First-principles data

Formula & Case & Theory & Remark & Result \\
\hline
pristine Ru(0001) & (1,3-cyclohexadiene)(p-cymene)ruthenium adsorbed on a full inhibitor layer of acetylacetone (enol) (bound by Hacac → C5H7O2* + ½ H2; 2.5 per nm²), 1.57 nm² cell, gas at 10 Pa & transition-state theory on optB88-vdW//r²SCAN+rVV10 & not checked against measurements; with estimated vibrations & base-10 logarithm of the equilibrium fractional coverage of the intact adsorbate at 250 °C, without reactions -4.1 \\
pristine Cu(111) & bis(ethylcyclopentadienyl)ruthenium adsorbed on a full inhibitor layer of acetic acid (bound by AcOH → C2H3O2* + ½ H2; 6.7 per nm²), 1.48 nm² cell, gas at 10 Pa & transition-state theory on optB88-vdW//r²SCAN+rVV10 & not checked against measurements; with estimated vibrations & base-10 logarithm of the equilibrium fractional coverage of the intact adsorbate at 250 °C, without reactions -8.9 \\
NH2/NH-terminated amorphous Si3N4 (4.3 NH2/nm², 4.3 NH/nm²) & tricarbonyl(trimethylenemethane)ruthenium adsorbed on a full inhibitor layer of acetylacetone (enol) (bound by Hacac + NH2* → C5H7O2* + NH3; 3.4 per nm²), less one molecule per cell,, 1.16 nm² cell, gas at 10 Pa & transition-state theory on optB88-vdW//r²SCAN+rVV10 & not checked against measurements; one patch of a glass that a learned potential made; the slab has a lower form; with estimated vibrations & base-10 logarithm of the equilibrium fractional coverage of the intact adsorbate at 250 °C, without reactions -5.8 \\
bare TiN(100) & dicarbonyl(methylcyclopentadienyl)(nitrosyl)molybdenum adsorbed on a full inhibitor layer of butanethiol (bound by BuSH → C4H9S* + ½ H2; 5.6 per nm²), less one molecule per cell,, 1.78 nm² cell, gas at 10 Pa & transition-state theory on r²SCAN+rVV10 & not checked against measurements; the reference layer relaxed to a lower form; with estimated vibrations & base-10 logarithm of the equilibrium fractional coverage of the intact adsorbate at 250 °C, without reactions -9.2 \\
a-SiO2 with a surface OH coverage of 4.1 per nm² & WCl5 adsorbed on a full inhibitor layer of (dimethylamino)trimethylsilane (bound by SiMe3(NMe2) + H* → SiC3H9* + C2H7N; 2.8 per nm²), less one molecule per cell,, 1.45 nm² cell, gas at 10 Pa & transition-state theory on optB88-vdW//r²SCAN+rVV10 & not checked against measurements; one patch of a glass that a learned potential made; the slab has a lower form; with estimated vibrations & base-10 logarithm of the equilibrium fractional coverage of the intact adsorbate at 400 °C, without reactions -6.8 \\
bare W(110) & MoF6 adsorbed on a full inhibitor layer of 3-hexyne (bound by hexyne → C6H9* + ½ H2; 3.4 per nm²), 1.48 nm² cell, gas at 10 Pa & transition-state theory on r²SCAN+rVV10 & not checked against measurements; each molecule is taken to wait as the bound ion; the adsorbed precursor is ionized, so this holds only at about one per cell; with estimated vibrations & base-10 logarithm of the equilibrium fractional coverage of the intact adsorbate at 400 °C, without reactions -2.3 \\
a-Al2O3 with a surface OH coverage of 7.2 per nm² & bis(ethylcyclopentadienyl)ruthenium adsorbed on a full inhibitor layer of butylphosphonic acid (bound by BuPO3H2 + OH* → PC4H10O3* + H2O; 5.4 per nm²), 1.11 nm² cell, gas at 10 Pa & transition-state theory on r²SCAN+rVV10 & not checked against measurements; one patch of a glass that a learned potential made; the reference layer relaxed to a lower form; the slab has a lower form; with estimated vibrations & base-10 logarithm of the equilibrium fractional coverage of the intact adsorbate at 250 °C, without reactions -8.1 \\
pristine Mo(110) & tricarbonyl(trimethylenemethane)ruthenium adsorbed on a full inhibitor layer of bis(dimethylamino)dimethylsilane (bound by SiMe2(NMe2)2 → SiC6H17N2* + ½ H2; 2.0 per nm²), less one molecule per cell,, 1.54 nm² cell, gas at 10 Pa & transition-state theory on rev-vdW-DF2//r²SCAN+rVV10 & not checked against measurements; the adsorbed molecule has taken so much charge that it has all but reacted; the inhibitors move aside, over an unknown barrier; with estimated vibrations & base-10 logarithm of the equilibrium fractional coverage of the intact adsorbate at 250 °C, without reactions 0.0 \\
a-HfO2 with a surface OH coverage of 6.7 per nm² & tetrakis(dimethylamido)hafnium adsorbed on a full inhibitor layer of chlorotrimethylsilane (bound by SiMe3Cl + H* → SiC3H9* + HCl; 2.5 per nm²), less one molecule per cell,, 1.19 nm² cell, gas at 10 Pa & transition-state theory on r²SCAN+rVV10 & not checked against measurements; one patch of a glass that a learned potential made; with estimated vibrations & base-10 logarithm of the equilibrium fractional coverage of the intact adsorbate at 250 °C, without reactions -5.8 \\